{"formula": "Ti5Ta", "sg": "P-62m", "case": "-2.4% uniaxial strain along [0001]", "xc": "PBEsol+SOC", "mean density of states in a window of roughly ±0.2 eV centred on EF [states/eV per atom]": 1.496, "energy difference ΔE with respect to the unstrained lattice [meV per atom]": 4.807, "σ (uniaxial, tension positive) [GPa]": -3.708}
{"formula": "Sn2CuPd2Au", "sg": "P3m1", "case": "+1% strain applied along the [1-100] axis", "xc": "PBEsol", "mean density of states in a window of roughly ±0.2 eV centred on EF [states/eV per atom]": 0.315, "energy difference ΔE with respect to the unstrained lattice [meV per atom]": -0.051, "σ (uniaxial, tension positive) [GPa]": -0.565}